Simulation summary

When a free pair of neutral oxygen and chlorine atoms (lowest electronic state found, classical scattering, repulsive part of the potential, vs. center-of-mass energy) is calculated with scalar-relativistic MP2 (remark: not checked against measurements), the momentum-transport cross section for collisions at 100 eV is 2.01 Å², the momentum-transport cross section for collisions at 300 eV is 1.20 Å², the momentum-transport cross section for collisions at 1000 eV is 0.505 Å² and the momentum-transport cross section for collisions at 3000 eV is 0.200 Å².
When a free pair of neutral magnesium and silver atoms (lowest electronic state found, classical scattering, repulsive part of the potential, vs. center-of-mass energy) is calculated with scalar-relativistic r2SCAN (remark: not checked against measurements), the momentum-transport cross section for collisions at 100 eV is 3.63 Å², the momentum-transport cross section for collisions at 300 eV is 2.17 Å², the momentum-transport cross section for collisions at 1000 eV is 1.07 Å² and the momentum-transport cross section for collisions at 3000 eV is 0.510 Å².